Computed values

According to DFT (r2SCAN), Ga3Au2Sr2 (C2/m) has a colour CIELAB (L*) of 81, a colour CIELAB (a*) of 0.00, a colour CIELAB (b*) of 12 and a colour CIELAB (C*) of 12.